At the r2SCAN + SOC + Boltzmann transport with a constant mean free path level, IrSiTi (Pnma) (r²SCAN meta-GGA geometry, axes labelled c, a, b from longest to shortest) (remark: the same calculation in r2SCAN missed its lab check) shows an apparent carrier concentration from the magnitude of the mean Hall coefficient at 295 K of 5.05 ×10²² cm⁻³ and a μ$_H$/λ at 295 K (mean free path λ in nm) of 0.652 cm2/V·s.